Calculated properties

SrRuO3 (I4/mcm), +1% biaxial strain in the (110) plane by GGA-PBEsol → net moment 0.3 μB/atom; vs expt.: unstrained SrRuO3 (orthorhombic perovskite, Pnma): saturation moment per atom = 0.28 μB